{"formula": "ZrTaSi2", "sg": "Pmn21", "xc": "PET-MAD-S 1.6 (machine-learned potential)", "Hill shear modulus [GPa]": 100.2, "E_VRH [GPa]": 250.2, "maximum zone-centre phonon frequency ω_max of the modelled cell [cm-1]": 441.2}
{"formula": "trigonal ordered CuAl0.5In0.5O2", "sg": "P3m1, trigonal", "case": "superlattice period 1 + 1", "xc": "LAK", "N(E) within ~0.4 eV of EF [states/eV per atom]": 0.368, "spin polarization near the Fermi level [%]": -53.56, "maximum site-projected spin moment [μ_B]": 0.654}